Within HSE06 hybrid DFT, a Cr-for-Ga substitution in GaAs (charge -1, spin 2, about Cs symmetry, nucleus: As with 3 Ga at 2.41 to 2.44 Å and 1 Cr at 2.48 Å, 2.48 Å from the atom with the most spin) is found to have a CQ(⁷⁵As) of -86.4 MHz, an asymmetry parameter of the electric-field-gradient (EFG) tensor of 0.01, a site spin magnetisation (Voronoi-cell integration) of -0.051 electrons, a s-projected spin magnetization within the atom's PAW sphere of -0.008 electrons, a site-projected net spin of p character (PAW sphere) of -0.055 electrons and a d-orbital spin population in the atom's PAW sphere of 0.008 electrons.